{"compound": "clean (100) surface of copper", "system": "surface Cu atom (bonded to H and 8 Cu, and to Si of the adsorbate; 0.1 Å above the adsorbate-free surface's top heavy atom) beside reacted SiH2Cl2 (split into ClH2Si (on Cu) and Cl (on Cu)), at a coverage of 0.99/nm²", "method": "r²SCAN ΔSCF on r²SCAN+rVV10 geometries", "remark": "its lab check passed, but had no case like this; other products may be lower", "BE(Cu 2p3/2) relative to the Fermi edge with single-line experimental calibration [eV]": 933.02, "Cu 2p3/2 chemical shift referenced to the substrate's own Cu 2p3/2 line [eV]": 0.21, "ΔBE_initial(Cu 2p3/2) vs. substrate peak [eV]": 0.14, "Cu 2p3/2 final-state shift vs. the substrate line [eV]": 0.07}